Calculated properties

ωB97X-D3(BJ) predicts that the gas-phase oxidative addition RhCl(CO)2 + GeH4 → RhH(GeH3)Cl(CO)2 has a germanium–hydrogen distance across the broken bond in the product of 2.12 Å, a MBO(Ge···H) for the cleaved bond in the product of 0.16, a Rh–Ge internuclear separation for the product's new bond of 2.40 Å, a Mayer's bond order for the new rhodium-germanium bond in the reaction product of 0.86, a Rh–H internuclear separation for the product's new bond of 1.56 Å and a Mayer's bond order for the new rhodium-hydrogen bond in the reaction product of 0.78.

ωB97X-D3(BJ) predicts that the ligand-exchange pathway from GeH₃CH₃ + Al(CH₃)₃ to GeH₂(CH₃)₂ + AlH(CH₃)₂ in the gas phase has an internuclear separation of the reacting Ge–H bond in the first reactant of 1.54 Å, a first-reactant Mayer bond order for the Ge–H bond that undergoes reaction of 0.96, a q_Hirshfeld(Ge) in the first reactant of 0.28 e, a length of the reacting Al–C bond in the second reactant of 1.96 Å, a MBO of the reacting Al–C bond in reactant 2 of 1.05 and a Hirshfeld charge on Al in the second reactant of 0.59 e.

B3LYP-D4/C-PCM gives the first intermediate in the aqueous cleavage of the Ge-H bond of GeH3-H by OH⁻ with N(CH3)4⁺ (3 further explicit waters, etchant at 1 mol/L, its parts already together, associative path; at this point: adduct) a Ge-H bond distance (bond to the leaving group) of 1.656 Å, a Ge–O bond distance (new bond) of 2.210 Å and an angle between the newly formed bond and the leaving-group bond of 177 degrees.

ωB97X-D3(BJ) gives Ru(C₆H₆) + GeH₄ → RuH(C₆H₆)(GeH₃) (gas phase, oxidative addition) a length of the reacting Ge–H bond in the second reactant of 1.53 Å, a MBO of the reacting Ge–H bond in reactant 2 of 0.96 and a Hirshfeld charge on Ge in the second reactant of 0.24 e.

ωB97X-D3(BJ) predicts that the transition state of the gas-phase oxidative addition CuCl + GeH4 → CuH(GeH3)Cl (triplet path) has a breaking Ge–H bond length of 2.12 Å, a breaking-bond Ge-H MBO of 0.15, a length of the forming Cu–Ge bond of 3.03 Å, a Mayer bond order of the incipient Cu···Ge bond of 0.26, a length of the forming Cu–H bond of 1.52 Å and a Mayer bond order of the incipient Cu···H bond of 0.82.